DFT results

TiPtGe [No. 11], on the lattice of VPtGe by HISS+SOC -> density of states N(E) averaged over approximately EF ± 0.2 eV 0.373 states/eV per atom